First-principles data

| Crystal | Space group | Method | Result |
|---|---|---|---|
| Zr2FePtBi2 | I-42d | DFT-r2SCAN | hole Frohlich coupling 0.486; hole polaron binding 14 meV; hole polaron mass 1.7 m_e |
| SnPtBa | C2/m | DFT-r2SCAN | field gradient Vzz (Pt) 33.3 ×10²¹ V/m²; field gradient's asymmetry (Pt) 0.52 |